1. monoclinic La4Au3Ag (#6): HSE06 density of states within about 0.4 eV of the Fermi energy 0.673 states/eV per atom
2. VZn2CdGa3 (C2/m): HSE06 bulk modulus B_0 93 GPa
3. monoclinic Mo3S5Te (#8): r2SCAN-L m_h* (harmonic average over directions) 1.001 mₑ
4. Ta4PtNi, film, in (101) orientation,, about 8 Å thick, with Pd for the outermost Ni: BEEF-vdW density of states within about 0.2 eV of the Fermi energy 1.019 states/eV per atom
5. cubic FePd7 (#225): r2SCAN density of states within about 0.4 eV of the Fermi energy 0.984 states/eV per atom, spin polarization P close to the Fermi level -50.03 %, maximum spin magnetic moment on a single atom 3.633 Bohr magnetons
6. tetragonal Hf2IrSi2 (#127), (100) slab, 9.3 Å film: r2SCAN+SOC (remark: doubtful) density of states within about 0.2 eV of the Fermi energy 0.349 states/eV per atom
7. triclinic BaSr2CrF8 (#2), v_Sr (q = 0) defect, 36-atom cell, from the pure elements: r2SCAN+rVV10 formation enthalpy 5.1 eV
8. In4PAsSb2 (P3m1), (11-20) surface, 4.4 Å film: r2SCAN electron affinity (EA) 3.6 eV
9. CsGeSbBr6 (P312), (11-20) surface, 10.8 Å film: HSEsol ionization potential 6.8 eV
10. monoclinic ordered Cd0.4Hg0.4Zn0.2S (#8): optB88-vdW m_e* 0.06 mₑ
11. monoclinic PtNiS4 (#10), two-dimensional crystal, 1 layer: LDA ionization potential 6.3 eV
12. orthorhombic BFO, (001) slab, 5.4 Å film: HSE06 (remark: not the ground state) net magnetic moment μ 1.0 μB per atom
13. Y2MnAsO8 (I-4m2), (100) surface, 3.5 Å film: HISS ionization potential 8.2 eV
14. tetragonal SmNi2B2C (#139): SevenNet-0 (machine-learned potential) mean atomic volume 11 Å³ per atom
15. RbK2OsO4 (I-4m2), (100) surface, 15.8 Å film: WC net magnetic moment μ 0.1 μB per atom
16. trigonal CrTiHfN3 (#156): M06-SX (remark: not the ground state) maximum spin magnetic moment on a single atom 2.799 Bohr magnetons
17. LaCo2SiP (I4mm): r2SCAN density of states within about 0.4 eV of the Fermi energy 0.543 states/eV per atom, spin polarization P close to the Fermi level 9.46 %, maximum spin magnetic moment on a single atom 0.848 Bohr magnetons
18. RhPd (P3m1), (11-20) surface, 9.5 Å film: rev-vdW-DF2 computed band-gap energy 0.0 eV
19. rhombohedral TiIr3O8 (#148), F_O defect (next to 3 Ir), 1 in 16: PBEsol density of states within about 0.4 eV of the Fermi energy 0.469 states/eV per atom
20. tetragonal SrAg2Te2 (#139): PET-OMAD-S (machine-learned potential) Hill-averaged shear modulus G_H 19.13 GPa, Young's modulus (Voigt–Reuss–Hill average) 50.84 GPa, elastic tensor component C11 80.54 GPa, elastic tensor component C12 23.95 GPa, elastic tensor component C13 36.79 GPa, elastic tensor component C33 95.25 GPa
21. RbEuO2 (R-3m): BEEF-vdW density of states within about 0.4 eV of the Fermi energy 0.841 states/eV per atom, spin polarization P close to the Fermi level 100 %, maximum spin magnetic moment on a single atom 6.088 Bohr magnetons
22. rhombohedral LaIrAs2 (#166), (11-20) slab, 8.1 Å film: GAM work function Φ 3.6 eV
23. cubic CoPtZn2 (#225), (110) slab, 10.4 Å film: r2SCAN work function Φ 4.8 eV
24. CuGa5 (I4/mcm), neutral Cu interstitial, 24-atom cell, Cu-rich: LAK (remark: doubtful: it includes the strain energy of another functional's geometry) formation enthalpy 0.9 eV